## bare Pd(111), C atom (in CH3Ga; bonded to 3 H and Ga) of reacted GaMe3 (split into CH3Ga (on Pd) and 2 × CH3 (on Pd)), coverage 0.95 per nm²
PBEsol ΔSCF on r2SCAN+rVV10 geometries results
remark: its lab check passed, but had no case like this; other products may be lower
C 1s core-level binding energy (CLBE, Fermi-level reference, aligned to one measured peak): 283.62 eV

## Al adatom on bare RuO2(110)
rev-vdW-DF2 results
shortest distance to an O atom at the transition state of the lowest-barrier hop: 1.78 angstrom
hTS of the easiest hop (zero at the clean surface's outermost atom): 1.67 angstrom
Bader charge at the saddle point of the lowest-barrier hop: 0.99 e
magnitude of the adatom's Hirshfeld spin moment at the transition state of the lowest-barrier hop: 0.01 μ_B

## OH adsorbed on Ir(211) precovered with 1.6 acac per nm², 1.82 nm² cell, acac: acetylacetonate
r2SCAN+rVV10//rev-vdW-DF2 results
remark: the same calculation in rev-vdW-DF2 missed its lab check on clean surfaces; the layer has a lower arrangement that the search missed; the search may have missed a lower arrangement of the layer; the clean surface's cell may differ in width
shift in adsorption energy vs. the clean surface (positive if weaker): 0.10 eV

## La- and Ta-codoped o-ZrO2 (Pca2₁), La at 6.25% and Ta at 6.25% of the cation sublattice, (001) film with εxx = εyy = +2% in the film plane, one Zr28La2Ta2O64 SQS supercell, homogeneous reversal, former spacer layers carrying the polarization afterwards and former polar layers acting as spacers
r2SCAN+rVV10 results
remark: not checked against measurements
total energy change on polarization reversal with the dopant configuration frozen: -4.0 meV per formula unit
c-axis spontaneous polarization, half the polarization change on switching: 42.6 μC cm⁻²

## reaction 5 Ti(CH3)2Cp2(g) + 12 SiHCl3(g) → Ti5Si3(s) + 9 SiCl4(g) + 10 CpH(g) + 5 C2H4(g) + 6 H2(g)
r2SCAN+rVV10//rev-vdW-DF2 results
remark: this method missed its lab check, putting depositions too far uphill
electronic energy change of the reaction, ΔE: 10.34 eV
free energy change of the reaction at 200 °C, 1 bar of each gas: 1.41 eV
free energy change of the reaction at 300 °C, 1 bar of each gas: -0.29 eV
free energy change of the reaction at 400 °C, 1 bar of each gas: -1.94 eV

## Ru (space group P63/mmc), Si adatom on the (0001) surface, unreconstructed, B step (close-packed, triangular microfacet) on vicinal (01-19), mean terrace width 10.5 Å, alternating A and B steps, one Si per 8.1 Å of step, Si at the step bonded to 1 Ru of the step foot, 2 Ru of the terrace and 2 Ru of the step edge
DFT-PBEsol results
remark: converged only to about 0.04 eV
change in work function (Φ − Φ_clean): 0.05 eV

## Mo(110)-(2×1) with 0.5 ML of O in threefold hollow sites, surface Mo atom (bonded to O and 10 Mo, and to O of the adsorbate; 1.1 Å below the adsorbate-free surface's top heavy atom) beside reacted dicobalt hexacarbonyl tert-butylacetylene (rearranged), adsorption density 0.55 nm⁻²
RPBE ΔSCF on r2SCAN+rVV10 geometries results
remark: its lab check passed, but had no case like this; other products may be lower
Mo 3d5/2 core-level binding energy (CLBE, Fermi-level reference, aligned to one measured peak): 228.20 eV
molybdenum 3d5/2 core-electron binding energy shift (ΔCEBE) from the same level in the substrate: 0.31 eV

## monoclinic ZrO2 (space group P21/c), Sc on Zr's site next to Ta on Zr's site, charge +1, spin 1/2, about C1 symmetry, nucleus: O with 1 Sc at 2.14 Å and 2 Zr at 2.20 to 2.26 Å, with the most spin
hybrid DFT (HSE06) results
integrated p spin density inside the atomic PAW sphere: 0.667 electrons